Simulation summary

* InGaZnO<sub>4</sub> with an amorphous structure, Zn atom (neighbours O at 1.99, 2.02 and 2.16 Å; H at 1.72 and 1.96 Å; nearest metal In at 2.87 Å; 1.72 Å from the defect) at an O vacancy holding two H (charge 0; as two H on metals; the missing O was bonded to 3 In and 1 Zn; nearest metals In at 1.8 Å, Zn at 2.0 Å, In at 2.2 Å, In at 2.6 Å and Ga at 3.5 Å): r2SCAN meta-GGA (remark: not checked against measurements; a learned potential made the glass; includes a lasting rearrangement of the glass; with the core hole its sign may differ) initial-state Zn 1s core-level binding energy shift relative to the Zn average in the defect-free film 0.96 eV, Zn 1s binding energy shift without final-state effects, relative to the same atom in the absence of the defect 0.50 eV